Calculated properties

| Crystal | Space group | Functional | Result |
|---|---|---|---|
| monoclinic AgAl<sub>2</sub>S<sub>3</sub>Br | #8 | r²SCAN | calculated band gap 2.69 eV |
| orthorhombic MgPd<sub>3</sub> | #59 | LDA | N(E) within ~0.4 eV of E<sub>F</sub> 0.794 states/eV per atom |
| trigonal BaMgPH | #156 | PET-OMat-S (machine-learned potential) | E<sub>form</sub> -0.79 eV/atom |
| LaTa2Sn2 | I4/mmm | r²SCAN | lattice constant a 4.252 Å; c 13.31 Å; crystal density 10.19 g/cm3; nearest-neighbor distance averaged over all atoms 2.939 Å; mean interatomic distance between tantalum and its 8 nearest neighbouring atoms 2.923 Å |